zinc-blende SiGe [F-43m], vacancy of Ge next to interstitial O, an ordered alloy, net spin 0 μB at charge 0 and 1 μB at charge -1, in a metastable form at charge -1 by r2SCAN meta-GGA (remark: such energies were too low in their lab check) => vertical optical emission energy, conduction band to defect, charge 0 before capture 0.22 eV, vertical defect-to-conduction-band transition energy, initial charge -1 0.45 eV, vertical emission energy for recombination of a valence band hole with the defect in charge state -1 0.32 eV, E_opt (vertical), hole photoionization to the valence band from charge 0 0.55 eV